Calculated properties

Within PBEsol + SOC + Boltzmann transport, Al-terminated fluorite AuAl2(111) with a flat, clean surface (cut with its top layer 0.87 Å above the next (Au) layer, primitive surface cell) (remark: the same calculation in r2SCAN missed its lab check on pure metals) is found to have a diffuseness 1 - p of electron scattering (share of drift momentum lost, 0 if specular) of 0.593, an added resistivity times thickness per surface of a thick film of 13.95 μΩ cm nm, a diffuseness 1 - p of electron scattering (share of drift momentum lost, 0 if specular) (before relaxation) of 0.599 and an added resistivity times thickness per surface of a thick film (if it were fully diffuse) of 23.54 μΩ cm nm. CsCl-type RhAl(110) with 4.0 O atoms per nm², deposited at random and annealed (mean of 2 samples, 100 Å² surface cell) was studied in LAK + Boltzmann transport (remark: the same calculation in r2SCAN missed its lab check on pure metals; a wider cell would probably scatter more), where its diffuseness 1 - p of electron scattering (share of drift momentum lost, 0 if specular) equals 0.531, its added resistivity times thickness per surface of a thick film (averaged over current directions) equals 15.55 μΩ cm nm, its added resistivity times thickness per surface of a thick film (current along [001]) equals 20.27 μΩ cm nm and its added resistivity times thickness per surface of a thick film (current along [1-10]) equals 10.84 μΩ cm nm. Within r²SCAN + Boltzmann transport, Al-terminated D513 Cu2Al3(0001) with a flat, clean surface (cut with its top layer 0.95 Å above the next (Cu) layer, primitive surface cell) (remark: this method missed its lab check on pure metals) is found to have a diffuseness 1 - p of electron scattering (share of drift momentum lost, 0 if specular) of 0.512, an added resistivity times thickness per surface of a thick film of 14.61 μΩ cm nm, a diffuseness 1 - p of electron scattering (share of drift momentum lost, 0 if specular) (before relaxation) of 0.512 and an added resistivity times thickness per surface of a thick film (if it were fully diffuse) of 28.51 μΩ cm nm. fcc Ir(111) with a H coverage of 7.8 atoms/nm², randomly deposited and annealed (mean of 2 samples, 102 Å² surface cell) was studied in PBEsol + Boltzmann transport (remark: the same calculation in r2SCAN missed its lab check), where its diffuseness 1 - p of electron scattering (share of drift momentum lost, 0 if specular) equals 0.787 and its added resistivity times thickness per surface of a thick film equals 4.62 μΩ cm nm. Al-terminated C2/m Al8Mo3(100) with a flat, clean surface (cut with its top layer 0.37 Å above the next (Al) layer, termination variant 1, primitive surface cell, cell with β = 101°) was studied in r²SCAN + Boltzmann transport (remark: this method missed its lab check on pure metals), where its diffuseness 1 - p of electron scattering (share of drift momentum lost, 0 if specular) equals 0.128, its added resistivity times thickness per surface of a thick film (averaged over current directions) equals 154.84 μΩ cm nm, its added resistivity times thickness per surface of a thick film (current along [010]) equals 98.75 μΩ cm nm, its added resistivity times thickness per surface of a thick film (current along [001]) equals 208.57 μΩ cm nm, its diffuseness 1 - p of electron scattering (share of drift momentum lost, 0 if specular) (before relaxation) equals 0.127 and its added resistivity times thickness per surface of a thick film (if it were fully diffuse) equals 1209.72 μΩ cm nm. Within r²SCAN + Boltzmann transport, clean HfSi(010) surface (FeB-type structure) (primitive surface cell) (remark: this method missed its lab check on pure metals) is found to have a diffuseness 1 - p of electron scattering (share of drift momentum lost, 0 if specular) of 0.337, an added resistivity times thickness per surface of a thick film (averaged over current directions) of 22.08 μΩ cm nm, an added resistivity times thickness per surface of a thick film (current along [001]) of 26.41 μΩ cm nm, an added resistivity times thickness per surface of a thick film (current along [100]) of 17.61 μΩ cm nm, a diffuseness 1 - p of electron scattering (share of drift momentum lost, 0 if specular) (before relaxation) of 0.340 and an added resistivity times thickness per surface of a thick film (if it were fully diffuse) of 65.42 μΩ cm nm. hcp-Ru(11-20) with post-deposition-annealed C, 7.5 atoms/nm² placed at random (mean of 2 samples, 80 Å² surface cell) was studied in r²SCAN + Boltzmann transport (remark: this method missed its lab check), where its diffuseness 1 - p of electron scattering (share of drift momentum lost, 0 if specular) equals 0.826, its added resistivity times thickness per surface of a thick film (averaged over current directions) equals 6.36 μΩ cm nm, its added resistivity times thickness per surface of a thick film (current along [0001]) equals 3.59 μΩ cm nm and its added resistivity times thickness per surface of a thick film (current along [1-100]) equals 9.13 μΩ cm nm. Within r²SCAN + Boltzmann transport, bcc W(100) with one adsorbed F atom per cell (161 Å² surface cell) (remark: this method missed its lab check; the bare face reconstructs in this cell) is found to have a diffuseness 1 - p of electron scattering (share of drift momentum lost, 0 if specular) of 0.560, an added resistivity times thickness per surface of a thick film of 10.89 μΩ cm nm, a diffuse-scattering cross-section per defect of 21.4 Å² and a rise in resistivity times thickness over the clean surface's, scaled to one defect per nm² of 4.16 μΩ cm nm. Within LAK + Boltzmann transport, L12 Al3Li(111) with 16.2 O atoms per nm², deposited at random and annealed (mean of 2 samples, 111 Å² surface cell) (remark: the same calculation in r2SCAN missed its lab check on pure metals) is found to have a diffuseness 1 - p of electron scattering (share of drift momentum lost, 0 if specular) of 0.897 and an added resistivity times thickness per surface of a thick film of 13.23 μΩ cm nm. CsCl-type RhAl with its (110) face coated by a thin layer of melt-quenched Si3N4 (layer of 49 atoms per nm², mean of 2 samples, 100 Å² surface cell) was studied in LAK + Boltzmann transport (remark: the same calculation in r2SCAN missed its lab check on pure metals; a learned potential made the layer; a wider cell would probably scatter more), where its diffuseness 1 - p of electron scattering (share of drift momentum lost, 0 if specular) equals 0.586, its added resistivity times thickness per surface of a thick film (averaged over current directions) equals 17.17 μΩ cm nm, its added resistivity times thickness per surface of a thick film (current along [001]) equals 21.24 μΩ cm nm and its added resistivity times thickness per surface of a thick film (current along [1-10]) equals 13.22 μΩ cm nm. bcc Mo(100) under a thin melt-quenched Ru layer (layer of 30 atoms per nm², mean of 2 samples, 159 Å² surface cell) was studied in PBEsol + Boltzmann transport (remark: the same calculation in r2SCAN missed its lab check; a learned potential made the layer; the bare face reconstructs in this cell; so thin a layer can crystallize, which makes the result depend on the cell), where its diffuseness 1 - p of electron scattering (share of drift momentum lost, 0 if specular) equals 0.862 and its added resistivity times thickness per surface of a thick film equals 10.56 μΩ cm nm. Within LAK + Boltzmann transport, C adsorbed on the Al-terminated (001) surface of θ-CuAl2 (one atom per cell) (144 Å² surface cell) (remark: the same calculation in r2SCAN missed its lab check on pure metals) is found to have a diffuseness 1 - p of electron scattering (share of drift momentum lost, 0 if specular) of 0.495, an added resistivity times thickness per surface of a thick film of 10.02 μΩ cm nm, a diffuse-scattering cross-section per defect of 45.5 Å² and a rise in resistivity times thickness over the clean surface's, scaled to one defect per nm² of 9.20 μΩ cm nm. Within r²SCAN + Boltzmann transport, clean ZrSi(001) surface (CrB-type structure) (primitive surface cell) (remark: this method missed its lab check on pure metals) is found to have a diffuseness 1 - p of electron scattering (share of drift momentum lost, 0 if specular) of 0.338, an added resistivity times thickness per surface of a thick film (averaged over current directions) of 17.11 μΩ cm nm, an added resistivity times thickness per surface of a thick film (current along [100]) of 25.12 μΩ cm nm, an added resistivity times thickness per surface of a thick film (current along [010]) of 9.01 μΩ cm nm, a diffuseness 1 - p of electron scattering (share of drift momentum lost, 0 if specular) (before relaxation) of 0.237 and an added resistivity times thickness per surface of a thick film (if it were fully diffuse) of 50.58 μΩ cm nm. Within PBEsol + Boltzmann transport, C54 TiSi2(001) with 8.3 O atoms per nm², deposited at random and annealed (mean of 2 samples, 157 Å² surface cell, with a the shortest axis and c the longest) (remark: the same calculation in r2SCAN missed its lab check on pure metals; the bare face reconstructs in this cell) is found to have a diffuseness 1 - p of electron scattering (share of drift momentum lost, 0 if specular) of 0.803, an added resistivity times thickness per surface of a thick film (averaged over current directions) of 13.24 μΩ cm nm, an added resistivity times thickness per surface of a thick film (current along [100]) of 14.55 μΩ cm nm and an added resistivity times thickness per surface of a thick film (current along [010]) of 11.93 μΩ cm nm. Within LAK + Boltzmann transport, fcc Cu(111) with one substitutional Al atom per cell in its top layer (89 Å² surface cell) (remark: the same calculation in r2SCAN missed its lab check) is found to have a diffuseness 1 - p of electron scattering (share of drift momentum lost, 0 if specular) of 0.325, an added resistivity times thickness per surface of a thick film of 3.81 μΩ cm nm, a diffuse-scattering cross-section per defect of 10.8 Å² and a rise in resistivity times thickness over the clean surface's, scaled to one defect per nm² of 1.26 μΩ cm nm. Ni-terminated fluorite NiSi2(100) with a flat, clean surface (primitive surface cell) was studied in PBEsol + Boltzmann transport (remark: the same calculation in r2SCAN missed its lab check on pure metals), where its diffuseness 1 - p of electron scattering (share of drift momentum lost, 0 if specular) equals 0.164, its added resistivity times thickness per surface of a thick film equals 3.08 μΩ cm nm, its diffuseness 1 - p of electron scattering (share of drift momentum lost, 0 if specular) (before relaxation) equals 0.227 and its added resistivity times thickness per surface of a thick film (if it were fully diffuse) equals 18.72 μΩ cm nm.